First-principles data

transition-state theory with Eckart tunneling on PBE0-D3(BJ)//ωB97X-D3(BJ) gives the gas-phase protolysis Ir(acac)(CO)2 + H2O2 → Ir(OOH)(CO)2 + Hacac (Hacac: acetylacetone (enol), acac: acetylacetonate) (remark: the same calculation in ωB97M-V missed its lab check on rates; part of the path wasn't followed, so the barrier may be higher) a log10 rate constant (cm3 molecule-1 s-1, 100 °C, high-P limit) of -22.1, a log10 rate constant (cm3 molecule-1 s-1, 200 °C, high-P limit) of -19.2, a log10 rate constant (cm3 molecule-1 s-1, 300 °C, high-P limit) of -18.0 and a log10 rate constant (cm3 molecule-1 s-1, 400 °C, high-P limit) of -17.3.
RPBE//rev-vdW-DF2 predicts that atomic fluorine overlayer on the tungsten (110) surface (1.14 nm² cell) (remark: may be far too high, as forms that rebuild the surface were set aside) has an E_f per adsorbate at 22.8 nm⁻² (average, referenced to F2(g)) of -2.48 eV.
transition-state theory on HSE06-D3(BJ)//r2SCAN+rVV10 predicts that the reaction Mo(CO)6 → Mo(CO)5* + CO at a full inhibitor layer of butanoic acid (bound by nPrCOOH + OH* → C4H7O2* + H2O; 4.5 per nm²), less one molecule per cell, on amorphous Al2O3 with 7.2 OH per nm² (1.11 nm² cell, gas at 10 Pa) (remark: not checked against measurements; an unconfirmed saddle; one patch of a glass that a learned potential made; the reference layer relaxed to a lower form; the slab has a lower form; with estimated vibrations) has a lg(k/s⁻¹) for the reaction starting from the adsorbed state, 250 °C of -8.9.
r2SCAN+rVV10 predicts that the etch step HBr(g) → Br (on 1 Ti) + H (on 1 N) (HBr splitting its H-Br bond, starting over Ti and N) on clean TiN(100) (1.16 nm² cell) (remark: its electronic state is in doubt) has a zero-point correction to ΔE_r, infinitely separated reactants to product of 0.12 eV.
optB88-vdW//rev-vdW-DF2 predicts that the reaction SiCl3N(CH3)2* → SiCl2N(CH3)2* + Cl* on Si-terminated IrSi(011) (axes b < a < c) (remark: the same calculation in rev-vdW-DF2 missed its lab check) has an E_a from the adsorbed reactant of 0.40 eV and a transition-state energy relative to the gas-phase reactant of -0.73 eV.
HSE06 on r2SCAN+rVV10 geometries predicts that HfO2 + 6.25 at.% Ti (cation basis), orthorhombic Pbca, antipolar (clamped to the polar phase's (111) plane at -1% biaxial strain, in its own lowest orientation, one quasi-random Hf30Ti2O64 cell) (remark: not checked against measurements) has an energy of the highest filled state with respect to the polar Pca2_1 film's, with the anions as the alignment reference of -0.12 eV and a lowest unoccupied level relative to that of the polar Pca21 film, aligned at the anions of -0.08 eV.
r2SCAN meta-GGA predicts that a Zn atom (neighbours O at 1.91, 1.94, 1.96 and 2.37 Å; nearest metal Zn at 2.72 Å; 3.84 Å from the defect) at an O vacancy holding one H (charge 0; as H on metal; the missing O was bonded to 3 In and 1 Zn; nearest metals Zn at 1.9 Å, In at 2.5 Å, Zn at 2.6 Å, In at 2.6 Å and In at 2.8 Å) in a-In–Ga–Zn–O with cation ratio In:Ga:Zn = 5:1:6 (remark: not checked against measurements; a learned potential made the glass; the structure isn't a minimum in HSE06; it may ionize in a larger cell; the isotropic part lacks core polarization; this form is never the stable one in HSE06) has an isotropic value of the ⁶⁷Zn hyperfine A tensor of 109 MHz, a smallest-magnitude principal value of the ⁶⁷Zn hyperfine tensor of 104 MHz, an intermediate-magnitude principal component of the zinc-67 hyperfine interaction of 106 MHz and a largest-magnitude principal value of the ⁶⁷Zn hyperfine tensor of 117 MHz.
r2SCAN meta-GGA gives interstitial Pt in diamond cubic Si in Fd-3m (charge 0) (remark: such values missed their lab check; one k-point can split like atoms by about 0.3 eV; the frozen core may make Si's shifts 10 to 20% too large) a mean initial-state Si 2p binding energy shift of 6 atoms at 2.4 Å from the defect centre, relative to the pristine crystal of 0.18 eV, a silicon 2p initial-state chemical shift in binding energy, referenced to the perfect lattice and averaged over the 2 atoms in the lower-valued of 2 distinct sets lying 3.5 Å from the centre of the defect of -0.03 eV, a mean Si 2p BE shift vs. defect-free bulk in the initial-state approximation (2 atoms 3.5 Å from the defect centre, higher-valued of 2 groups at this distance) of 0.07 eV, a mean initial-state Si 2p binding energy shift of 4 atoms at 3.6 Å from the defect centre, relative to the pristine crystal of -0.03 eV and an initial-state Si 2p core-level binding energy shift relative to the pristine crystal for an atom 4.5 Å from the defect center of 0.05 eV.